V_GaH_2 complex near the Al2O3/GaN(0001) interface, 0.8 Å deep in GaN, interface 1, Ga-face (0001) GaN/Al2O3; HISS (remark: one site in one model; includes a wider rearrangement of the stack; not checked against measurements); energy released on binding 2 free H atoms, E_F = E_CBM of GaN: 6.57 eV